Computed values

ditantalum silicide (I4/mcm, tetragonal), Cu incorporated on the Si sublattice (Cu<sub>Si</sub>), on 1 of 8 sublattice sites by r2SCAN-L (remark: doubtful: it includes the strain energy of another functional's geometry) -> energy of substitution 1.11 eV
Pt3NiSe8 (R-3m), Au substituting for Pt, 1 in 12 by LDA (remark: doubtful: it includes the strain energy of another functional's geometry) -> energy of substitution 1.51 eV
Ga<sub>5</sub>Al<sub>2</sub>As<sub>5</sub>Sb<sub>2</sub> (P1, triclinic), Hg incorporated on the Ga sublattice (Hg<sub>Ga</sub>) (site 1 of 5), on 1 of 10 sublattice sites by optB86b-vdW (remark: doubtful: it includes the strain energy of another functional's geometry) -> energy of substitution 1.28 eV
BaNiGe (Pnma, orthorhombic), In incorporated on the Ge sublattice (In<sub>Ge</sub>), on 1 of 8 sublattice sites by r2SCAN -> energy of substitution 0.92 eV